First-principles data

Crystal; Space group; Theory; Result
Mg14GaSi; No. 38; DFT-r2SCAN; "dNN(Mg–Ga) 2.95 angstrom; dNN(Mg–Si) 2.95 angstrom; nearest-neighbour spacing d(Mg–Mg) 3.03 angstrom"
Ca2CuGa3; Cm; DFT-r2SCAN; "dNN(Cu–Ga) 2.51 angstrom; nearest-neighbour spacing d(Ga–Ga) 2.60 angstrom; dNN(Ca–Ga) 3.02 angstrom"